YZrO3 [C2], interstitial C
functional: the study of a defect (r2SCAN, against HSE06's band edges)
defect formation energy at mid-gap under the most favorable growth conditions: 1.93 eV
ΔEf of the interstitial (EF at mid-gap, μ of the pure element): -0.14 eV

Nd2MgSe4 [Fd-3m], interstitial H
functional: the study of a defect (r2SCAN+rVV10, against HSE06's band edges)
defect formation energy at mid-gap under the most favorable growth conditions: 1.13 eV

4H-SiC [P63mc], point defect Mn_Si
functional: the study of a defect (r2SCAN, against HSE06's band edges)
defect formation energy at mid-gap under the most favorable growth conditions: 2.57 eV
defect formation energy at mid-gap on the lowest-energy site under the most favorable growth conditions: 2.56 eV

SrO2 [I4/mmm], point defect N_O
functional: the study of a defect (r2SCAN, against HSE06's band edges)
defect formation energy at mid-gap under the most favorable growth conditions: 2.77 eV

In4SnSe4 [Pa-3], interstitial Li
functional: the study of a defect (r2SCAN, against HSE06's band edges)
defect formation energy at mid-gap under the most favorable growth conditions: -0.22 eV
ΔEf of the interstitial (EF at mid-gap, μ of the pure element): -1.68 eV

Pb4Zr3TiO12 [I4mm], interstitial Tl
functional: the study of a defect (r2SCAN, against HSE06's band edges)
defect formation energy at mid-gap under the most favorable growth conditions: 2.70 eV
ΔEf of the interstitial (EF at mid-gap, μ of the pure element): 2.70 eV

cubic BaZrO3 [Pm-3m], interstitial Mg
functional: the study of a defect (r2SCAN, against HSE06's band edges)
defect formation energy at mid-gap under the most favorable growth conditions: 0.26 eV
ΔEf of the interstitial (EF at mid-gap, μ of the pure element): 0.21 eV

Ga2BiP [I-42d], interstitial Zn
functional: the study of a defect (r2SCAN+rVV10, against HSE06's band edges)
defect formation energy at mid-gap under the most favorable growth conditions: 1.90 eV
ΔEf of the interstitial (EF at mid-gap, μ of the pure element): 1.90 eV

SnCdSbP [Cc], point defect Pt_Cd
functional: the study of a defect (r2SCAN+rVV10, against HSE06's band edges)
defect formation energy at mid-gap under the most favorable growth conditions: 2.34 eV

BiLaO3 [R3c], point defect Fe_Bi
functional: the study of a defect (r2SCAN, against HSE06's band edges)
defect formation energy at mid-gap under the most favorable growth conditions: 1.77 eV

SnTi2O6 [P-31m], point defect Fe_Sn
functional: the study of a defect (r2SCAN, against HSE06's band edges)
defect formation energy at mid-gap under the most favorable growth conditions: 1.13 eV

zinc-blende ZnSe [F-43m], interstitial H
functional: the study of a defect (r2SCAN, against HSE06's band edges)
defect formation energy at mid-gap under the most favorable growth conditions: 2.05 eV

In4GeS4 [Pa-3], interstitial Cd
functional: the study of a defect (r2SCAN, against HSE06's band edges)
defect formation energy at mid-gap under the most favorable growth conditions: 0.22 eV
ΔEf of the interstitial (EF at mid-gap, μ of the pure element): 0.05 eV

Sb(N3)3 [P-1], Y on Sb's site
functional: the study of a defect (r2SCAN+rVV10, against HSE06's band edges)
defect formation energy at mid-gap under the most favorable growth conditions: -2.22 eV

Ag3NSeO3 [R3c], point defect Ti_Ag
functional: the study of a defect (r2SCAN, against HSE06's band edges)
defect formation energy at mid-gap under the most favorable growth conditions: 2.70 eV

Ti9SnO20 [C2/m], Au on Ti's site
functional: the study of a defect (r2SCAN, against HSE06's band edges)
defect formation energy at mid-gap under the most favorable growth conditions: 3.15 eV

ordered In0.25Ga1.75O3 [P-1], point defect N_O
functional: the study of a defect (r2SCAN, against HSE06's band edges)
defect formation energy at mid-gap under the most favorable growth conditions: 2.12 eV

RhBi7Br8 [P21/c], point defect H_i
functional: the study of a defect (r2SCAN+rVV10, against HSE06's band edges)
defect formation energy at mid-gap under the most favorable growth conditions: 1.22 eV

Sn7Cu4S16 [R3m], point defect H_i
functional: the study of a defect (r2SCAN, against HSE06's band edges)
defect formation energy at mid-gap under the most favorable growth conditions: 0.79 eV

SnCdAg2S4 [Pm], point defect Li_i
functional: the study of a defect (r2SCAN+rVV10, against HSE06's band edges)
defect formation energy at mid-gap under the most favorable growth conditions: 0.04 eV
ΔEf of the interstitial (EF at mid-gap, μ of the pure element): -2.21 eV

ordered Sn0.5Ge0.25Si0.25 [I-42d], point defect Zr_Sn
functional: the study of a defect (r2SCAN, against HSE06's band edges)
defect formation energy at mid-gap under the most favorable growth conditions: 2.84 eV

Sn2Ca6O [Fm-3m], point defect N_i
functional: the study of a defect (r2SCAN, against HSE06's band edges)
defect formation energy at mid-gap under the most favorable growth conditions: -0.44 eV
ΔEf of the interstitial (EF at mid-gap, μ of the pure element): -3.74 eV

BeCN2 [I-4m2], point defect Fe_i
functional: the study of a defect (r2SCAN, against HSE06's band edges)
defect formation energy at mid-gap under the most favorable growth conditions: 4.14 eV
ΔEf of the interstitial (EF at mid-gap, μ of the pure element): 3.93 eV

HgCd3S4 [P-43m], Ge on S's site
functional: the study of a defect (r2SCAN+rVV10, against HSE06's band edges)
defect formation energy at mid-gap under the most favorable growth conditions: 3.14 eV